β-Si3N4 [P63/m], interstitial Fe, charge +2, spin 2, about Ci symmetry, nucleus: Si with 4 N at 1.70 to 1.77 Å, 2.84 Å from the atom with the most spin, mean of 2 alike; PBEsol on HSE06 geometries (remark: the isotropic part lacks core polarization); ²⁹Si isotropic hyperfine coupling constant: 0.12 MHz; A_dip(²⁹Si) (A∥ = A_iso + 2A_dip): -0.61 MHz
diamond cubic Si [Fd-3m], Au on Si's site next to N on Si's site, charge -1, spin 1/2, about Cs symmetry, nucleus: Si with 4 Si at 2.36 Å, 5.87 Å from the atom with the most spin, mean of 2 alike; HSE (remark: the isotropic part lacks core polarization); ²⁹Si isotropic hyperfine coupling constant: -11.4 MHz; A_dip(²⁹Si) (A∥ = A_iso + 2A_dip): -1.85 MHz
4H-SiC [P63mc], Fe on Si's site, 4H polytype, charge -2, spin 2, on the hexagonal site of Si, about Cs symmetry, nucleus: Si with 4 C at 1.81 to 1.91 Å, 3.08 Å from the atom with the most spin; PBEsol on HSE06 geometries (remark: sensitive to the k-mesh; the isotropic part lacks core polarization); ²⁹Si isotropic hyperfine coupling constant: -6.10 MHz; A_dip(²⁹Si) (A∥ = A_iso + 2A_dip): -0.62 MHz
low quartz (SiO₂), Hᵢ, charge 0, spin 1/2, about C2 symmetry, nucleus: Si with 4 O at 1.61 to 1.62 Å, 2.47 Å from the atom with the most spin, mean of 2 alike; r²SCAN on HSE06 geometries (remark: this charge is never the stable one; the isotropic part lacks core polarization); ²⁹Si isotropic hyperfine coupling constant: 3.13 MHz; A_dip(²⁹Si) (A∥ = A_iso + 2A_dip): -0.58 MHz